Calculated properties

CsTmCoS3 in Cmcm / r2SCAN+rVV10 / mean atomic volume 26 Å^3/atom
Ca2Mg(CO3)3 in P-3c1 / r²SCAN / net magnetization 0.0 μB/atom
Hf2PbB in P63/mmc, spin-orbit: if heavy / the Boltzmann equation for a metal (on r2SCAN's electron-phonon coupling, with PBEsol's spin-orbit correction) / resistivity due to phonon scattering at room temperature, calculated with the r2SCAN functional and any correction for spin-orbit interaction 16.03 micro-ohm cm / phonon-limited resistivity at room temperature along the most conductive direction (r2SCAN, with any spin-orbit correction) 11.67 micro-ohm cm / resistivity anisotropy ρ_max/ρ_min (r2SCAN, with any spin-orbit correction) 5.41 / electron mean free path λ at room temperature (r2SCAN, with any SOC correction) 13.6 nm / Drude scattering time τ at room temperature 18.8 fs / r2SCAN square-wire resistivity ρ (w = 8 nm, T = 300 K, any SOC correction included) 25.0 micro-ohm cm
BiHgBaNa in F-43m, No. 216, temperature: 300, bands: hse06, carriers: holes, doping: 19 / AMSET without the carriers' screening of phonons (r2SCAN's bands fitted to HSE06's, with spin-orbit coupling) / p-type PF_max (AMSET, 300 K) 61.6 μW/(cm K²) / AMSET best-axis power factor S²σ at optimal hole doping at room temperature 61.6 μW/(cm K²) / ratio of the maximum p-type power factor along the best axis to the worst-axis power factor at the same carrier concentration (AMSET, 300 K) 1.0 / p-type zT_max at room temperature for an assumed κ_lat 1.05
CaNaN4 in I4_1/amd, No. 141 / G0W0 from r2SCAN / G0W0 band narrowing at the Fermi level (r2SCAN starting point) 14 % / G0W0 occupied bandwidth (r2SCAN starting point) 2.04 eV / G0W0 quasiparticle weight at the Fermi level (r2SCAN starting point) 0.53
SnAl2Ga3KP6 in P3m1, No. 156, temperature: 300 / Boltzmann equation in the hybrid HSE06 / mean phonon thermal conductivity at room temperature from Boltzmann transport with the HSE06 hybrid functional 13.33 W m-1 K-1 / κ_L along the lowest-κ_L direction (HSE06, 300 K) 2.24 W m-1 K-1 / lattice thermal conductivity anisotropy κ_max/κ_min at room temperature (HSE06) 8.4 / mean relative phonon linewidth at room temperature (HSE06) 0.6 % / relative coherence contribution to the lattice thermal conductivity at room temperature (BTE, HSE06) 0.59 %
InCsO2 in Pbca, No. 61 / r²SCAN / mean atomic volume 21 Å^3/atom
B-Ta2O5 / r²SCAN / shear modulus 78 GPa / modulus of elasticity 197 GPa; vs measured: Ta2O5 (phase not stated): shear modulus = 58 GPa (effective C44 of textured sputtered film, surface acoustic waves), Young's modulus = 117 GPa (solid (dense) thin film)
VO in Pmmn, No. 59 / r2SCAN+U, Reuss's bound at 300 K / B_Reuss at room temperature at the r2SCAN+U level 170.5 GPa
MoTaAs2 in P-6m2, No. 187 / r²SCAN / mean atomic volume 17 Å^3/atom
GaAgSi2P4 in I-4, No. 82, carriers: holes, per-atom: 0.1 / PBEsol / superconducting critical temperature T_c at a hole concentration of 0.1 per atom 5.1 K / critical temperature for superconductivity in anisotropic theory under p-type doping of 0.1 holes per atom 5.2 K / EPC constant λ for p-type doping of 0.1 holes/atom 0.72 / electron-phonon-coupling-weighted log-average phonon energy at a hole concentration of 0.1 per atom 13.7 meV
monoclinic HfO2 in P2_1/c, No. 14 / HSE06 / calculated bandgap energy 5.7 eV; vs measured: band gap = 6.0 eV (monoclinic, approximate)
Li2CN2(02-21) surface in R-3, No. 148 / r²SCAN / surface energy γ 0.5 J/m^2
InScTe3 in Cmc2_1, No. 36 / G0W0 from r2SCAN, with spin-orbit coupling where it matters, averaged at 300 K, over all directions / average hole effective mass (G0W0) 0.43 m_0
SrB2O4 in C2 / HSE06 / calculated bandgap energy 6.8 eV
ScCa3Ge4 in Pmm2, No. 25, gap: HSE06, wavelength: 365, period: 100, width: 30, height: 150 / r2SCAN, with independent particles / 365 nm refractive index (RI) of the film 2.77 / imaginary refractive index k of the film at 365 nm 2.48
GaLa2N3 in C2/c, No. 15 / r²SCAN / mean atomic volume 16 Å^3/atom
Zr3Tl in Pm-3m / r2SCAN+rVV10 / net magnetization 0.0 μB/atom
IrAsTe in P2_13, No. 198, temperature: 300 / r2SCAN+rVV10 / r2SCAN BTE lattice thermal conductivity along c at room temperature 21.89 W m-1 K-1
PbSr3SeS3 in P4/nmm, No. 129 / G0W0 from r2SCAN, with spin-orbit coupling where it matters, averaged at 300 K, over all directions / average hole effective mass (G0W0) 0.17 m_0
Cs3P3O2F16 in P-1, No. 2 / r2SCANh / ΔE_f -2.8 eV per atom
Ta3Ge in Cmcm, No. 63 / r²SCAN / shear modulus 93 GPa / modulus of elasticity 243 GPa
NbTiCrO6 in P3, No. 143 / PBEsol+U / low-frequency dielectric constant 100
Al2LiPS2 in Cmc2_1, No. 36 / r²SCAN / mean atomic volume 20 Å^3/atom